First-principles data

[r2SCAN meta-GGA] antipolar orthorhombic (Pbca) ZrO2 with Si on 6.25% of the cation sites, clamped to the polar phase's (001) plane at -2% biaxial strain, in its own lowest orientation, one quasi-random Zr30Si2O64 cell (remark: not checked against measurements): relative energy (polar Pca2_1 film = 0) = 6.4 meV per formula unit